Crystal  Symmetry  Functional  Computed band gap [eV]
HgBa2Ge  Fm-3m  hybrid DFT (HSE06)  0.0
Ga2AuIr8Ta9Si7  I-4m2  hybrid DFT (HSE06)  1.4
Ti11Cu4S24  R-3  hybrid DFT (HSE06)  0.6
YbS2  Pa-3  hybrid DFT (HSE06)  1.8
GaAl4As5  P3m1  hybrid DFT (HSE06)  2.1
Bi2OSe2  P4/nmm  DFT (r2SCAN)  1.0
Sr2Te7O16  P1  hybrid DFT (HSE06)  3.6
NOBF4  Pnma  HSE06+D3  5.0